Cs5USe5 [C2/m] was studied in r²SCAN+rVV10 shifted to the HSE06 gap, where its refractive index n (λ → ∞) equals 2.24, its ion-clamped dielectric constant equals 5.01, its refractive index at 589 nm equals 2.58, its optical birefringence (λ → ∞) equals 0.102, its Δn(589 nm) equals 0.412 and its direct absorption edge (α = 1 μm⁻¹) equals 1.83 eV.